1. rhombohedral GaZn2SbO6 [R3, #146], temperature: 300, bands: hse06, carriers: electrons, doping: 19: strained cells' levels (r2SCAN, without spin-orbit coupling) CBM deformation potential E_def 9.0 eV
2. monoclinic TaSbO5 [C2, #5], temperature: 300: Boltzmann equation in PET-MAD, on a structure that the potential relaxed and DFT didn't direction-averaged lattice thermal conductivity at 300 K from the phonon BTE with a machine-learning interatomic potential 11.89 W m⁻¹ K⁻¹, maximum directional lattice thermal conductivity κ_lat at T = 300 K (BTE with MLIP force constants) 15.43 W m⁻¹ K⁻¹, lowest directional lattice thermal conductivity at 300 K from the Boltzmann transport equation with a machine-learning interatomic potential 8.11 W m⁻¹ K⁻¹, κL anisotropy (max/min) at 300 K from the phonon BTE with an ML potential 1.90, average lattice thermal conductivity without isotope scattering at 300 K from the Boltzmann transport equation with a machine-learned interatomic potential 11.91 W m⁻¹ K⁻¹, MLIP-BTE average phonon linewidth normalized by frequency at 300 K 1.10 %